* the reaction Al(CH3CH(CH2)CH3)(dmap)* → Al(dmap)* + CH3CH(CH2)CH3* on Al/Cu-terminated θ-CuAl2(101), dmap: 1-dimethylamino-2-propoxide: RPBE//rev-vdW-DF2 activation energy from the adsorbed reactant 0.97 eV
* CH3CHCH3 adsorbed on Al/Cu-terminated η2-CuAl(001) (axes b < c < a): rev-vdW-DF2 (remark: this method missed its lab check) formation energy ΔEf with respect to gaseous CH4 and H2 1.20 eV